Computed values

Calculations on an ordered monolayer of the carboxylic acid C7H6O2 (R-COOH → RCOO* + ½ H2, R = phenyl) on uncoated TiC(100) substrate (3.57 molecules per square nanometre, with 1 in the computational cell) with rev-vdW-DF2 yield an average number of bonds anchoring the adsorbate to the surface of 2 per molecule and a bond length ⟨r(O_mol–Ti_surf)⟩ of 2.05 Å.
With rev-vdW-DF2, we obtain for an ordered monolayer of C6H6O (R-OH → RO* + ½ H2, R = phenyl) on clean Ru(0001) single-crystal surface (4.54 molecules per square nanometre, with 2 in the computational cell) an average number of bonds anchoring the adsorbate to the surface of 3 per molecule, a bond length ⟨r(O_mol–Ru_surf)⟩ of 2.19 Å and a bond length ⟨r(C_mol–Ru_surf)⟩ of 2.35 Å.
With rev-vdW-DF2, we obtain for an ordered monolayer of the carboxylic acid C12H24O2 (R-COOH → RCOO* + H*, R = undecyl, H* on a surface anion) on α-Al₂O₃ (surface orientation (0001), no adsorbates) (2.56 molecules per square nanometre, with 1 in the computational cell) an average number of bonds anchoring the adsorbate to the surface of 2 per molecule and a bond length ⟨r(O_mol–Al_surf)⟩ of 1.88 Å.
Calculations on an ordered monolayer of the phosphonic acid C6H2F5O3P (R-PO(OH)2 → RPO3H* + ½ H2, R = pentafluorophenyl) on uncoated NiAl(110) substrate (4.33 molecules per square nanometre, with 2 in the computational cell) with rev-vdW-DF2 yield an average number of bonds anchoring the adsorbate to the surface of 2 per molecule and a bond length ⟨r(O_mol–Al_surf)⟩ of 1.93 Å.
Calculations on an ordered monolayer of the carboxylic acid C8H8O2 (R-COOH → RCOO* + ½ H2, R = benzyl) on clean Rh(111) single-crystal surface (3.22 molecules per square nanometre, with 1 in the computational cell) with rev-vdW-DF2 yield an average number of bonds anchoring the adsorbate to the surface of 2 per molecule and a bond length ⟨r(O_mol–Rh_surf)⟩ of 2.08 Å.
With rev-vdW-DF2, we obtain for an ordered monolayer of the thiol C7H8S (R-SH → RS* + ½ H2, R = benzyl) on clean Ag(111) single-crystal surface (3.97 molecules per square nanometre, with 2 in the computational cell) (remark: without the metal adatoms that real thiolates bind) an average number of bonds anchoring the adsorbate to the surface of 2.5 per molecule and a bond length ⟨r(S_mol–Ag_surf)⟩ of 2.63 Å.
Calculations on an ordered monolayer of C6H6O (R-OH → RO* + ½ H2, R = phenyl) on bare Ni(111) (3.85 molecules per nm², 2 per cell) with rev-vdW-DF2 (remark: a ring has leant over, and binds through its carbons) yield an average number of bonds anchoring the adsorbate to the surface of 5 per molecule, a bond length ⟨r(O_mol–Ni_surf)⟩ of 2.00 Å and a bond length ⟨r(C_mol–Ni_surf)⟩ of 2.09 Å.